Computed values

When a silver atom occupying a lead lattice site (AgPb) in triclinic PbAuNaTe2 (No. 2) (1 in 6) is calculated with r2SCAN, the cell parameter a is 4.975 Å, the b is 7.882 Å, the unit-cell edge length c is 8.215 Å, the average distance from the dopant site to its 6 nearest neighbors is 3.248 Å and the volumetric strain based on volume per atom is -2.092 %.
We ran r2SCAN on a molybdenum atom occupying a tantalum lattice site (MoTa) in wolframite-type scandium orthotantalate (1 in 4) and found that its cell parameter a is 4.815 Å, its b is 5.677 Å, its unit-cell edge length c is 5.086 Å, its average distance from the dopant site to its 6 nearest neighbors is 1.986 Å and its volumetric strain based on volume per atom is -0.548 %.